DFT results

Within DFT-HSE06, Cu₂Se₃Si [Cc] is found to have a calculated lowest direct bandgap of 1.42 eV and a calculated band gap including spin-orbit coupling of 1.38 eV.
Within r²SCAN+rVV10, AsB₅BeLi [Cmce] is found to have a volume per atom of 9.5 Å³/atom.
Within an optimally tuned hybrid, layered α-AlLiO₂ is found to have a calculated energy band gap of 10.28 eV.
C₆Sn₄Ta₄Ti₅ [P3m1] was studied in DFT-PBEsol, where its theoretical density equals 9.37 g/cm^3, its energy relative to competing phases equals -8 meV atom⁻¹ and its DOS at EF equals 0.52 per eV per atom.
Ba5AgSi2O [I4/mcm] was studied in r²SCAN+rVV10, where its formation energy per atom equals -0.90 eV per atom.
Within DFT-r2SCAN, SbSn₄Te₂ [R3̄m] is found to have a formation energy per atom of -0.14 eV per atom.
As measured, Br3Ti (phase not stated) has a formation enthalpy of -1.421 eV/atom (298 K). Within r²SCAN+rVV10, Br₃Ti [Fddd] is found to have a formation energy per atom of -1.43 eV per atom.
MgNiO₇Sb₂ [P1̄] was studied in r²SCAN+U, where its formation energy per atom equals -1.84 eV per atom.